Simulation summary

* orthorhombic HfS2 in Pnma: r2SCAN electronic part of the relative permittivity (εel) 11.16; vs lab value: HfS2 (CdI2 type, P-3m1): electronic permittivity = 6.2 (in the basal plane, 298 K, infrared reflectance)
* rhombohedral Th2SrBaN4 in R-3m: r2SCAN electronic part of the relative permittivity (εel) 7.67
* orthorhombic OsRuGe2Si in Pbcn: r2SCAN electronic part of the relative permittivity (εel) 20.31
* cubic ZrUK2O6 in Fm-3m: PBEsol electronic part of the relative permittivity (εel) 5.03, frequency of the lowest Γ-point optical mode 69 cm⁻¹, highest Γ-point phonon frequency including LO–TO splitting 828 cm⁻¹, largest principal value of Z*(Zr) 7.35 e, maximum principal refractive index n_max 2.24